Computed values

Mg₃Nb₆O₁₁ [P3̄m1, #164], Cu-on-Mg substitution (Cu_Mg) (4-fold site), 1/6 substitution | DD-RSH-CAM (remark: doubtful) | theoretical largest energy gap near the Fermi level: 1.097 eV | net μ_spin per cell: 0.500 μ_B | highest spin magnetic moment among all atomic sites: 0.045 μ_B
Ga4B3P7 [Cm], neutral P vacancy (site 5 of 7), 42-atom cell | HSE06 | theoretical largest energy gap near the Fermi level: 0.486 eV | theoretical energy of the lowest unoccupied state relative to the highest occupied state: 0.486 eV | net μ_spin per cell: 1 μ_B | highest spin magnetic moment among all atomic sites: 0.325 μ_B